{"compound": "O_i near the a-Al2O3/a-In3GaZn2O8 interface", "system": "5.0 Å into the amorphous Al2O3 from interface 2, bonded to 2 Al + 1 O at charge 0, bonded to 3 Al at charge -2", "method": "HISS", "remark": "one site in one model; a metastable level in HSE06; its depth differs with its charge; the same calculation in HSE06 missed its lab check", "transition level above valence band of amorphous In3GaZn2O8 (0/-1) [eV]": 2.91, "transition level above valence band of amorphous In3GaZn2O8 (-1/-2) [eV]": 1.26}
{"compound": "O_i near the a-HfO2/a-In3GaZn2O8 interface", "system": "5.4 Å into the amorphous In3GaZn2O8 from interface 2, bonded to 2 O at charge +2, bonded to 2 In + 1 Zn at charge -2", "method": "HISS", "remark": "one site in one model; a metastable level in HSE06; its depth differs with its charge; the same calculation in HSE06 missed its lab check", "transition level above valence band of amorphous In3GaZn2O8 (+2/+1) [eV]": 1.29, "transition level above valence band of amorphous In3GaZn2O8 (+1/0) [eV]": 1.00}